Computed values

rock-salt ZrB (space group Fm-3m) | r2SCAN+rVV10 | magnetization M: 0.0 μ_B/atom
β-Ge₃N₄ (space group P6₃/m, hexagonal) | DFT (r2SCAN) | magnetization M: 0.0 μ_B/atom
NiP₈ (space group Cm, monoclinic) | r2SCAN+rVV10 | magnetization M: 0.0 μ_B/atom
K₂ZrTe₃ (space group Cmc2₁, orthorhombic) | r2SCAN+rVV10 | magnetization M: 0.0 μ_B/atom
Zr2TiMoSb2 (space group P-4m2) | DFT-PBEsol | magnetization M: 0.0 μ_B/atom
LiLaBiAs (space group P4/nmm, tetragonal) | DFT-PBEsol | magnetization M: 0.0 μ_B/atom
Tl₂MoO₄ (space group Fd-3m, cubic) | DFT (r2SCAN) | magnetization M: 0.0 μ_B/atom
SiSe (space group Cmcm, orthorhombic) | r2SCAN+rVV10 | magnetization M: 0.0 μ_B/atom
TiFeRh₂ (space group Fm-3m, cubic) | DFT (r2SCAN) | magnetization M: 1.1 μ_B/atom
CuPSe (space group Cc) | DFT (r2SCAN) | magnetization M: 0.0 μ_B/atom
WC-type ZrTe | r2SCAN+rVV10 | magnetization M: 0.0 μ_B/atom
BPN₂ (space group Pmn2₁, orthorhombic) | hybrid DFT (HSE06) | magnetization M: 0.0 μ_B/atom
Ta2NbPd2 (space group I4/mmm) | DFT (r2SCAN) | magnetization M: 0.0 μ_B/atom
BaGa3Al (space group I-4m2) | DFT (r2SCAN) | magnetization M: 0.0 μ_B/atom
BiBr3 (space group P63/m) | HSE06+D3 | magnetization M: 0.0 μ_B/atom
Li₃AlP₂ (space group Ibam, orthorhombic) | DFT (r2SCAN) | magnetization M: 0.0 μ_B/atom
RhI₂Br (space group C2/m, monoclinic) | r2SCAN+D4 | magnetization M: 0.0 μ_B/atom
KSbF₄ (space group P4/nmm, tetragonal) | r2SCAN+rVV10 | magnetization M: 0.0 μ_B/atom
2H-CuScO₂ | DFT (r2SCAN) | magnetization M: 0.0 μ_B/atom
HfGe (space group Cmcm, orthorhombic) | DFT (r2SCAN) | magnetization M: 0.0 μ_B/atom
AcMo₂Tc₂Ge₂ (space group Cmmm, orthorhombic) | DFT-PBE | magnetization M: 0.0 μ_B/atom
LiNi₃O₄ (space group I4/mmm, tetragonal) | DFT (r2SCAN) | magnetization M: 0.0 μ_B/atom
NbTe₄I (space group P-1, triclinic) | r2SCAN+D4 | magnetization M: 0.0 μ_B/atom
Rb2TlInF6 (space group I4/m) | r2SCAN+rVV10 | magnetization M: 0.0 μ_B/atom
Cs₂LiAsO₄ (space group Cmc2₁, orthorhombic) | hybrid DFT (HSE06) | magnetization M: 0.0 μ_B/atom
RuO₂ (space group P4₂/mnm, tetragonal) | DFT (r2SCAN) | magnetization M: 0.0 μ_B/atom
LuRh3 (space group Pm-3m) | r2SCAN+rVV10 | magnetization M: 0.0 μ_B/atom
TaFeSb (space group P6₃mc, hexagonal) | DFT (r2SCAN) | magnetization M: 0.0 μ_B/atom
Ca₂In₅Si (space group P4/mmm, tetragonal) | DFT (r2SCAN) | magnetization M: 0.0 μ_B/atom
OsS₂ (space group Pnnm, orthorhombic) | DFT (r2SCAN) | magnetization M: 0.0 μ_B/atom
Pd₄AgCdP (space group P4/mmm, tetragonal) | DFT-PBEsol | magnetization M: 0.0 μ_B/atom
RuP₃ (space group Im-3, cubic) | DFT (r2SCAN) | magnetization M: 0.0 μ_B/atom